DFT results

## HfNb2IrO8 (space group Cmmm), (010) surface, 10.2 Å film
PBEsol+DMFT results
remark: doubtful: the run may have ended in a false, metastable or unconverged electronic or spin state
computed energy band gap: 0.00 eV

## monoclinic Lu2O3 (space group C2/m, No. 12), (100) slab, 11.2 Å film
r2SCAN+D3(BJ)-ATM results
computed energy band gap: 3.80 eV
measured: bulk Lu2O3 (cubic, Ia-3): band gap 5.8 eV

## Au1 Pd1 Sb2, (10-10) thin film, about 15 Å thick, with As for the outermost Sb
r2SCAN meta-GGA results
computed energy band gap: 0.00 eV

## As2 Cd1 (space group P2_1/c, No. 14), (100) slab, 9.6 Å film
HSE06 hybrid DFT results
computed energy band gap: 1.18 eV
measured: bulk As2 Cd1 (I4122): band gap 1.0 eV (298 K)

## Cs3 K2 Rb1 Sb2 (space group P3m1, No. 156), (11-20) slab, 9.2 Å film
HSE06 hybrid DFT results
computed energy band gap: 0.36 eV

## K3LaF6 (space group C2/m), (010) surface, 10.0 Å film
r2SCAN meta-GGA results
computed energy band gap: 6.12 eV

## Cl1 Cs1 O2 Rb1 (space group Cm, No. 8), (010) slab, 7.3 Å film
HSE06 hybrid DFT results
computed energy band gap: 0.00 eV

## Al12 Cu1 Ni1 (space group R-3, No. 148)
HSE06 hybrid DFT results
computed energy band gap: 0.00 eV

## Ir1 La2 Mg1 O6 (space group P2_1/c, No. 14)
r2SCAN+D3(BJ) results
computed energy band gap: 0.00 eV

## Cl2 Rb1 (space group I4/mmm, No. 139), (100) slab, 9.0 Å film
HISS results
computed energy band gap: 4.20 eV

## Cd2Zn3S2Se3 (space group R3m)
BEEF-vdW results
computed energy band gap: 0.81 eV

## Al1 O4 W1 (space group Pmmm, No. 47)
HSE06 hybrid DFT results
computed energy band gap: 0.00 eV

## cubic TiAl3, (111) slab, 4.6 Å film
rev-vdW-DF2 results
computed energy band gap: 0.00 eV
measured: bulk TiAl3 (phase not stated): band gap 0 eV (metallic, no gap)

## ordered Ta0.5Nb0.5C (space group R3m, No. 160), (11-20) slab, 4.6 Å film
r2SCAN meta-GGA results
computed energy band gap: 0.00 eV

## ScTlSe2 (space group R-3m)
evGW@r2SCAN results
computed energy band gap: 1.19 eV

## Co5 Mn2 (space group C2/m, No. 12)
HSE06 hybrid DFT results
computed energy band gap: 0.00 eV